Computed values

| Formula | Symmetry | Functional | Result | lab value |
|---|---|---|---|---|
| Rb7O2I3 | Cmmm | r²SCAN+rVV10 | cell volume per atom 35.2 Å3/atom | - |
| InPt4Ba2As3 | P-4m2 | DFT (r2SCAN) | ε_1 at 633 nm -3.1; imaginary part of the dielectric constant at a wavelength of 633 nm 14 | - |
| Fe5Si | C2/m | DFT (r2SCAN) | total magnetic moment per atom 2.07 μB per atom | - |
| Sr2CuGe3 | Fmmm | DFT (r2SCAN) | avg. Im ε_inter for λ from 800 to 2500 nm 14 | - |
| SrMgF4 | Cmc21 | DFT (r2SCAN) | shear modulus 35.5 GPa; E 91.9 GPa; negative ratio of transverse to axial strain 0.29; crystallographic density D_x 3.92 g/cm3; B 70.4 GPa; universal elastic anisotropy index 0.91 | SrMgF4 (Cmcm): density = 3.9 g/cm³ (X-ray density, X-ray powder diffraction) |
| Rh3Ca2As | R-3m | DFT (r2SCAN) | cell volume per atom 17.5 Å3/atom | - |
| NpCrK2Te4 | P2/m | r²SCAN+rVV10 | average K Bader charge 0.78 e; average Cr Bader charge 1.08 e; average Np Bader charge 1.66 e; average Te Bader charge -1.07 e | - |
| RbIn(PO4)(OH) | P43212 | DFT (r2SCAN) | computed energy band gap 4.28 eV | - |